Computed values

We ran r²SCAN+rVV10 on the reaction Ta(NMe2)5 → C10H29N5Ta* + H* (by C-H scission; Ta(NMe2)5 = pentakis(dimethylamido)tantalum) at a full inhibitor layer of aniline (bound by aniline → C6H6N* + ½ H2; 1.9 per nm²) on bare Ru(0001) (1.57 nm² cell) and found that its atoms-in-molecules (AIM) charge of the reacting Ru atom at the transition state is 0.01 e, its atoms-in-molecules (AIM) charge of the reacting C atom at the transition state is 0.55 e and its atoms-in-molecules (AIM) charge of the reacting H atom at the transition state is -0.21 e.